Calculated properties

Calculations on rhombohedral ordered MgS$_{0.8}$Se$_{0.2}$ (R3m) with vdW-DF-cx yield a mean atomic volume of 24.1 Å³/atom. With PBEsol, we obtain for orthorhombic HfSnS$_4$ (Cmmm) a mean atomic volume of 22.8 Å³/atom. Calculations on SnSiO4 (P21/c) with PBEsol yield a lowest zone-center optical phonon frequency (negative if imaginary) of 137.6 cm-1, an average electronic part of the relative permittivity of 4.066 and a directionally averaged long-wavelength refractive index of 2.017. With PBEsol, we obtain for Mg6S3SeTe2 (Pmm2) an E$_f$ of -1.15 eV atom⁻¹.